DFT results

* NaK2P (#194): r2SCAN+rVV10 Na NQCC (absolute value) 5.40 MHz, highest-frequency Na NQR line 2.70 MHz, principal EFG component Vzz at the P site 0.159 ×10²¹ V/m², EFG asymmetry parameter η at the P site 0.00
* AlHfSi (#63): r²SCAN Al NQCC (absolute value) 0.254 MHz, highest-frequency Al NQR line 0.069 MHz, principal EFG component Vzz at the Si site 4.77 ×10²¹ V/m², EFG asymmetry parameter η at the Si site 0.56
* ReLi2NaRb2O6 (#12): r²SCAN Na NQCC (absolute value) 4.56 MHz, highest-frequency Na NQR line 2.47 MHz, principal EFG component Vzz at the Li site -0.25 ×10²¹ V/m², EFG asymmetry parameter η at the Li site 0.98, Li NQCC (absolute value) 0.239 MHz, highest-frequency Li NQR line 0.137 MHz
* Pd2MnZn2O8 (#12): r²SCAN Mn NQCC (absolute value) 16.3 MHz, highest-frequency Mn NQR line 4.88 MHz
* Sn3Ca5Sr2N2 (#65): r²SCAN N NQCC (absolute value) 0.209 MHz, highest-frequency N NQR line 0.191 MHz
* Bi2Zr3Sb (#63): r2SCAN+rVV10 Sb NQCC (absolute value) 22.1 MHz, highest-frequency Sb NQR line 6.43 MHz
* C9H22ClNO6 (#2): r2SCAN+rVV10 Cl NQCC (absolute value) 7.48 MHz, highest-frequency Cl NQR line 4.01 MHz
* TaTiCu6S8 (#115): r²SCAN Ta NQCC (absolute value) 18.3 MHz, highest-frequency Ta NQR line 3.92 MHz
* Ga2BaGe2 (#164): r²SCAN Ga NQCC (absolute value) 5.97 MHz, highest-frequency Ga NQR line 2.98 MHz, principal EFG component Vzz at the Ge site -3.80 ×10²¹ V/m², EFG asymmetry parameter η at the Ge site 0.00, Ge NQCC (absolute value) 18.0 MHz, highest-frequency Ge NQR line 3.00 MHz
* WAlScO6 (#163): r²SCAN O NQCC (absolute value) 1.28 MHz, highest-frequency O NQR line 0.364 MHz
* CdCu2SiTe2S2 (#42): r²SCAN S NQCC (absolute value) 16.9 MHz, highest-frequency S NQR line 8.61 MHz
* Cd4MgCa (#12): r²SCAN Mg NQCC (absolute value) 2.11 MHz, highest-frequency Mg NQR line 0.633 MHz
* RuNiZrSc (#47): r²SCAN Zr NQCC (absolute value) 16.0 MHz, highest-frequency Zr NQR line 4.78 MHz, principal EFG component Vzz at the Ni site 0.48 ×10²¹ V/m², EFG asymmetry parameter η at the Ni site 0.86, Ni NQCC (absolute value) 1.89 MHz, highest-frequency Ni NQR line 1.05 MHz
* Ir9Sc2La (#166): r²SCAN Sc NQCC (absolute value) 6.26 MHz, highest-frequency Sc NQR line 1.34 MHz
* SrCl2·2H2O (#15): r2SCAN+rVV10 O NQCC (absolute value) 7.90 MHz, highest-frequency O NQR line 2.14 MHz, principal EFG component Vzz at the Cl site 0.93 ×10²¹ V/m², EFG asymmetry parameter η at the Cl site 0.60, Cl NQCC (absolute value) 1.84 MHz, highest-frequency Cl NQR line 0.973 MHz
* ordered Ba0.5Sr0.5S (#129): r2SCAN+rVV10 Sr NQCC (absolute value) 19.6 MHz, highest-frequency Sr NQR line 3.27 MHz
* CH8BeF4LiNO (P21/c): r2SCAN+rVV10 Be NQCC (absolute value) 0.153 MHz, highest-frequency Be NQR line 0.083 MHz, principal EFG component Vzz at the C site 3.96 ×10²¹ V/m², EFG asymmetry parameter η at the C site 0.02, principal EFG component Vzz at the O site -13.2 ×10²¹ V/m², EFG asymmetry parameter η at the O site 0.81
* Ir3MnSc2 (#194): r²SCAN Mn NQCC (absolute value) 40.9 MHz, highest-frequency Mn NQR line 12.3 MHz
* BaLiBO3 (#14): r²SCAN Ba NQCC (absolute value) 51.2 MHz, highest-frequency Ba NQR line 26.5 MHz, principal EFG component Vzz at the B site 2.64 ×10²¹ V/m², EFG asymmetry parameter η at the B site 0.08, B NQCC (absolute value) 2.59 MHz, highest-frequency B NQR line 1.30 MHz
* EuCsS2 (#166): r2SCAN+rVV10 S NQCC (absolute value) 2.59 MHz, highest-frequency S NQR line 1.30 MHz
* MnSbTe3 (#62): r2SCAN+rVV10 Sb NQCC (absolute value) 149 MHz, highest-frequency Sb NQR line 43.5 MHz
* MgHoCsCl6 (#149): r2SCAN+rVV10 Mg NQCC (absolute value) 0.642 MHz, highest-frequency Mg NQR line 0.193 MHz, principal EFG component Vzz at the Cl site -4.08 ×10²¹ V/m², EFG asymmetry parameter η at the Cl site 0.46, Cl NQCC (absolute value) 8.06 MHz, highest-frequency Cl NQR line 4.17 MHz
* TiInPdTe3 (#11): r2SCAN+rVV10 In NQCC (absolute value) 65.7 MHz, highest-frequency In NQR line 10.9 MHz, principal EFG component Vzz at the Ti site -2.00 ×10²¹ V/m², EFG asymmetry parameter η at the Ti site 0.25, Ti NQCC (absolute value) 11.9 MHz, highest-frequency Ti NQR line 2.54 MHz
* Pt5ZrSb (#123): r²SCAN Sb NQCC (absolute value) 16.4 MHz, highest-frequency Sb NQR line 4.93 MHz